First-principles data

antipolar orthorhombic (Pbca) ZrO2 with Ce on 12.5% of the cation sites, with the dopants clustered on neighbouring sites, Zr28Ce4O64 supercell, zero stress | HSE06 on r²SCAN+rVV10 geometries (remark: not checked against measurements) | highest filled level relative to the polar Pca21 phase's (aligned at the anions): -0.12 eV | lowest empty level relative to the polar Pca21 phase's (aligned at the anions): 0.00 eV
InP, missing In atom next to substitutional Si on the In site, charge -2, Cs symmetry, local vibrational mode: the 4th highest of 6 found about its light atoms, mostly of atoms other than the defect's Si, in a phonon gap | DFT (r2SCAN) (remark: further local modes may be missing) | share of the mode's kinetic energy (on a P 2.33 Å from the defect's Si): 0.04
reaction MoO2(acac)2* + H* → MoO2(acac)* + Hacac* on Mo(110) precovered with 9.1 H per nm², 1.75 nm² cell, Hacac: acetylacetone (enol), acac: acetylacetonate | harmonic transition-state theory on RPBE//rev-vdW-DF2 (remark: the barrier may be too high, as the path starts above the reactants' lowest state; the barrier may be too low, as DFT didn't follow the whole path; a lower path may have been missed; DFT didn't follow the whole path; may be too fast, as any rise to the separated fragments isn't counted) | log10 of the forward rate constant in s⁻¹ (200 °C, per site at unit coverages): -13.6 | log10 of the forward rate constant in s⁻¹ (300 °C, per site at unit coverages): -9.1 | log10 of the forward rate constant in s⁻¹ (400 °C, per site at unit coverages): -5.9
otherwise hydrogen-saturated 2×1 silicon (001) surface, band of the Si-H stretch of SiH2 bonded to two Si (the higher in wavenumber of 2 such; one mode per cell) at the reacting site before the step Cl* + H* → HCl(g) (with both atoms from the first of two neighbouring top atoms that aren't dimerised (SiH-Cl and SiH-H); each site atom also has an outer H), simulation cell of 2.4 nm² | rev-vdW-DF2 | mean length of the stretching bonds: 1.494 Å
gaseous NiCl2(PH3), name: dichloro(phosphine)nickel | ωB97M-V//ωB97X-D3(BJ) (remark: not checked against measurements; spin-contaminated) | vertical ionization energy: 9.82 eV
diffusion of the Sc vacancy along the coincidence interface of Al3Sc(111) with Ru(0001), 3:13 interface supercell, azimuthal rotation 16.1°, misfit strain of 2.7% and 2.7% taken up by Ru | DFT (PBEsol) (remark: the same calculation in r2SCAN missed its lab check; an idealized interface) | segregation energy from the same defect in bulk Al3Sc (negative if bound): -0.67 eV
interstitial H in amorphous In-Ga-Zn oxide (In:Ga:Zn = 4:1:1), charge -1, with H bonded to In at 1.85 Å, In at 2.09 Å, and 2.69 Å from the nearest O | DFT (r2SCAN) (remark: a learned potential made the glass; this method's wavenumbers just missed their lab check) | highest harmonic wavenumber of H: 1395 cm-1 | Bader charge of H: -0.46 e
Si0.5Ge0.5(100) with coadsorbed OH (on every dimer Si) and H (on every dimer Ge) in an alternating-side pattern along the row, etch step (*Ge)(*GeH)(*Si)Si(OH) + HF(g) + HF(g) → (*Ge)(*GeH)SiF(OH) + *SiH + HF(g) (HF breaking the Si-Si back bond, with a second HF as the proton's relay), reactant geometry at Si: r(Si–O) = 1.66, r(Si–Si) = 2.36, r(Si–Ge) = 2.40 and 2.47 Å, scissile bond 2.36 Å, A_cell = 1.22 nm² | rev-vdW-DF2//r²SCAN+rVV10 (remark: not checked against measurements; one random arrangement of the alloy) | co-adsorption energy of both molecules before reaction (negative if bound): -1.39 eV | reaction energy (from the separated reactants to the separated products): -0.82 eV | reaction energy (from the separated reactants to the separated products, at the best site found): -0.94 eV | reaction energy (from the separated reactants to the adsorbed products, before desorption): -1.27 eV
Br transfer from adsorbed MoOBr4 to the Mo/Si-terminated tetragonal MoSi2(110) surface to give MoOBr3* and Br* | harmonic transition-state theory on r²SCAN+rVV10//rev-vdW-DF2 (remark: the same calculation in rev-vdW-DF2 missed its lab check on barriers; the barrier may be too low, as DFT didn't follow the whole path) | log10 of the forward rate constant in s⁻¹ (200 °C): 8.3 | log10 of the forward rate constant in s⁻¹ (300 °C): 9.1 | log10 of the forward rate constant in s⁻¹ (400 °C): 9.6 | log10 of the backward rate constant in s⁻¹ (300 °C, per site at unit coverages): 2.6 | log10 of the reaction probability per collision from the gas (300 °C): 0.0
initially clean diamond(100)-(2×1) with symmetric dimers after adsorption of 4.0 O atoms per nm², removal of one surface atom as CO(g), cell area 1.01 nm² | r²SCAN+rVV10 (remark: not checked against measurements; a rebuilt layer, which a real surface needn't reach; an upper bound; its electronic state is in doubt; r2SCAN+rVV10's magnetism here may be an artefact) | removal energy (at the easiest site found, with any ligands taken from the surface): 2.49 eV
SiHOC(CF3)(CHC(CF3)(O))* → SiOC(CF3)(CHC(CF3)(O))* + H* on Ir(211) | rev-vdW-DF2 (remark: this method missed its lab check; the saddle has no imaginary mode on a rigid slab; the saddle is mainly another motion than the bond's breaking) | activation barrier from the adsorbed reactant: 0.00 eV
wurtzite AlN with B on 16.7% of the cation sites, with the dopants filling whole columns along c, stress-free, Al40B8N48 cell | r²SCAN+rVV10 | volume per cation site: 19.06 Å³ | c/a ratio: 1.596 | mean internal parameter u: 0.3830